[transition-state theory on optB88-vdW//r2SCAN+rVV10] hydroxylated SiO2(101) in the α-cristobalite phase with 4.9 single (Q³) silanol sites per nm², (dimethylamino)trimethylsilane adsorbed, 1.63 nm² cell (remark: not checked against measurements): activation energy for molecular desorption from the Arrhenius equation at 250 °C = 1.09 eV, log10(k_des/s⁻¹) for molecular desorption at 150 °C = 5.0, log10(k_des/s⁻¹) for molecular desorption at 250 °C = 7.5, log10(k_des/s⁻¹) for molecular desorption at 350 °C = 9.2, log10(k_des/s⁻¹) for molecular desorption at 450 °C = 10.4
[transition-state theory on optB88-vdW//r2SCAN+rVV10] amorphous Si3N4 with 4.3 NH2 and 4.3 NH per nm², tricarbonyl(cycloheptatriene)molybdenum adsorbed on a full inhibitor layer of acetic acid (bound by AcOH + NH2* → C2H3O2* + NH3; 4.3 per nm²), less one molecule per cell,, 1.16 nm² cell (remark: not checked against measurements; one patch of a glass that a learned potential made; the slab has a lower form; with estimated vibrations): activation energy for molecular desorption from the Arrhenius equation at 250 °C = 0.95 eV, log10(k_des/s⁻¹) for molecular desorption at 150 °C = 6.7, log10(k_des/s⁻¹) for molecular desorption at 250 °C = 8.8, log10(k_des/s⁻¹) for molecular desorption at 350 °C = 10.3
[transition-state theory on HSE06-D3(BJ)//r2SCAN+rVV10] amorphous Al2O3 surface bearing 7.2 OH groups per nm², Mo(CO)6 adsorbed on a full inhibitor layer of isopropanol (bound by iPrOH + OH* → C3H7O* + H2O; 3.6 per nm²), 1.11 nm² cell (remark: not checked against measurements; one patch of a glass that a learned potential made; the slab has a lower form; with estimated vibrations): activation energy for molecular desorption from the Arrhenius equation at 250 °C = 0.37 eV, log10(k_des/s⁻¹) for molecular desorption at 150 °C = 12.0, log10(k_des/s⁻¹) for molecular desorption at 250 °C = 12.9
[transition-state theory on optB88-vdW//r2SCAN+rVV10] bare W(110), tetrakis(dimethylamido)hafnium adsorbed on a full inhibitor layer of aniline (bound by aniline → C6H6N* + ½ H2; 2.0 per nm²), 1.48 nm² cell (remark: not checked against measurements; its electronic state is in doubt; with estimated vibrations): activation energy for molecular desorption from the Arrhenius equation at 250 °C = 1.01 eV, log10(k_des/s⁻¹) for molecular desorption at 150 °C = 7.1, log10(k_des/s⁻¹) for molecular desorption at 250 °C = 9.4, log10(k_des/s⁻¹) for molecular desorption at 350 °C = 10.9